Computed values

When the recoil ejection of F from the surface of F/W(110) at a coverage of 3.5 atoms/nm² (outermost surface F, 2-fold coordinated to W, kicked straight out along the normal, lateral cell area 0.85 nm², 0 K) is calculated with r2SCAN molecular dynamics (remark: not checked against measurements), the estimated residual outward kinetic energy of F after escape, for a recoil energy of 5.498 eV is 0.18 eV and the estimated residual outward kinetic energy of F after escape, for a recoil energy of 7.66 eV is 2.35 eV. We ran r2SCAN molecular dynamics on the recoil ejection of F from the surface of initially clean TiN(100) surface with F added to a coverage of 16.8 × 10¹⁴ cm⁻² (F knocked outward at 0° to the surface normal, no atom higher, 1 F-Ti bond to the substrate, 0.71 nm² supercell at 0 K) (remark: not checked against measurements) and found that its estimated residual outward kinetic energy of F after escape, for a recoil energy of 8.108 eV is 2.30 eV.